First-principles data

Within r2SCAN+rVV10, C6H6ClNO2 (P21/c) is found to have an abs(CQ) for Cl of 70.9 MHz and a highest Cl NQR frequency of 35.5 MHz.